First-principles data

* ZnGe2Se in Pmn21: HSE06 theoretical minimum direct band gap 1.19 eV, ρ 5.15 g/cm³, energy relative to competing phases 127 meV/atom
* NaNbO2 in P63/mmc, temperature: 300: r²SCAN r2SCAN BTE lattice thermal conductivity along c at 300 K 8.80 W/(m K)
* Mo2In8Ga in P4/mmm: r²SCAN enthalpy of formation 0.03 eV/atom
* Ca3Sc2S5 in R-3m, wavelength: 555, thickness: 200: r²SCAN minimum principal-axis plasma energy ħω_p,min 1.46 eV, intermediate-to-maximum principal plasma frequency ratio 1, width of the transparency window above the lowest plasmon 0.00 eV, reflectance R at λ = 555 nm 9 %, plasmonic quality factor −ε1/ε2 at 555 nm 0.00, lightness in CIE L*a*b* colour space 36
* V2Mo3H in I-4m2, (116) surface plane: GGA-PBEsol surface energy 3.07 J/m²
* TbReCo in P3m1, (10-10) surface plane: r²SCAN surface energy 1.76 J/m²
* Ni2CrWO8 in Pmma: r²SCAN ρ 5.54 g/cm³, energy relative to competing phases 47 meV/atom, cohesive energy 5.40 eV/atom
* ZnInNS in P3m1: r2SCAN+rVV10 magnetic moment 0.00 μ_B/atom